With r²SCAN, we obtain for Mg2Si2P3Bi in C2 (remark: doubtful) a mean electronic dielectric constant ε∞ of 9.554 and a direction-averaged n(0) of 3.091.
Calculations on Zn2TeSe in Cm (+2.4% biaxial strain in the (001) plane, other dimensions held) with GGA-PBEsol (remark: doubtful) yield a mean electronic dielectric constant ε∞ of 6.955 and a direction-averaged n(0) of 2.637.
With r²SCAN+D4, we obtain for SbAsN6 in R3 (remark: doubtful) a mean electronic dielectric constant ε∞ of 8.742 and a direction-averaged n(0) of 2.957.
With r²SCAN, we obtain for Sr4OSe3 in No. 166 (remark: doubtful: differences from other cells or methods may come from unequal k-meshes, smearings or other settings) a mean electronic dielectric constant ε∞ of 4.605.
Calculations on BaSrI2Br2 in No. 31 with r²SCAN+D3(BJ) yield a mean electronic dielectric constant ε∞ of 3.827 and a direction-averaged n(0) of 1.956.
Calculations on TiGeN2O in No. 9 with GGA-PBEsol yield a mean electronic dielectric constant ε∞ of 4.927 and a direction-averaged n(0) of 2.220.
With GGA-PBEsol, we obtain for RbKPdBr3Cl in No. 6 (remark: doubtful) a mean electronic dielectric constant ε∞ of 3.061 and a direction-averaged n(0) of 1.750.
Calculations on BaScAgTe2Se in No. 63 with r²SCAN (remark: doubtful) yield a mean electronic dielectric constant ε∞ of 8.676 and a direction-averaged n(0) of 2.946.
Calculations on AlTaO4 in C2/m (on the lattice of GaTaO4) with r²SCAN+D3(BJ) yield a mean electronic dielectric constant ε∞ of 3.647 and a direction-averaged n(0) of 1.910.
Calculations on In2GaAl2N5 in No. 160 (under uniaxial strain of +2% in the [1-100] direction, other dimensions fixed) with GGA-PBEsol (remark: doubtful) yield a mean electronic dielectric constant ε∞ of 6.596 and a direction-averaged n(0) of 2.568.
With GGA-PBEsol, we obtain for CsRbAuP in Ama2 (remark: doubtful) a mean electronic dielectric constant ε∞ of 7.173 and a direction-averaged n(0) of 2.678.
Calculations on BaCaF4 in Cmcm with r²SCAN+D3(BJ) yield a mean electronic dielectric constant ε∞ of 2.119 and a direction-averaged n(0) of 1.456.
With GGA-PBEsol, we obtain for VNO in I41md (remark: doubtful) a mean electronic dielectric constant ε∞ of 15.95 and a direction-averaged n(0) of 3.994.
With GGA-PBEsol, we obtain for half-Heusler HfPtGe in F-43m (remark: doubtful) a mean electronic dielectric constant ε∞ of 17.00 and a direction-averaged n(0) of 4.122.
With GGA-PBEsol, we obtain for LiIBr2 in No. 166 (remark: doubtful) a mean electronic dielectric constant ε∞ of 5.132 and a direction-averaged n(0) of 2.265.
With GGA-PBEsol, we obtain for SrSi2 in Pnma (remark: doubtful) a mean electronic dielectric constant ε∞ of 16.48 and a direction-averaged n(0) of 4.059.
With GGA-PBEsol, we obtain for Ga2PAs in No. 8 (remark: doubtful) a mean electronic dielectric constant ε∞ of 11.58 and a direction-averaged n(0) of 3.403.
With GGA-PBEsol, we obtain for MgAl2SnAs4 in No. 121 (remark: doubtful) a mean electronic dielectric constant ε∞ of 10.77 and a direction-averaged n(0) of 3.281.
Calculations on AgGaGeSe4 in No. 82 with GGA-PBEsol (remark: doubtful) yield a mean electronic dielectric constant ε∞ of 9.721 and a direction-averaged n(0) of 3.118.
Calculations on ScAsO4 in No. 65 with AK13 yield a mean electronic dielectric constant ε∞ of 4.282 and a direction-averaged n(0) of 2.069.
With r²SCAN, we obtain for MgSbS2I in No. 12 a mean electronic dielectric constant ε∞ of 6.914 and a direction-averaged n(0) of 2.629.
With GGA-PBEsol, we obtain for CsGeAs in No. 156 (remark: doubtful) a mean electronic dielectric constant ε∞ of 16.13 and a direction-averaged n(0) of 4.016.
Calculations on Li4SrBi2 in No. 166 with GGA-PBEsol (remark: doubtful) yield a mean electronic dielectric constant ε∞ of 11.48, an average κL at 300 K of 2.123 W/m·K, a lattice contribution to the thermal conductivity normal to the c axis at 300 K of 2.412 W/m·K, a κph ∥ c at 300 K of 1.547 W/m·K, a lattice thermal conductivity (κxx + κyy + κzz)/3 at 300 K with one isotope per element of 2.129 W/m·K and a direction-averaged n(0) of 3.388.
Calculations on Cd6ZnS7 in No. 160 with GGA-PBEsol (remark: doubtful) yield a mean electronic dielectric constant ε∞ of 6.407 and a direction-averaged n(0) of 2.531.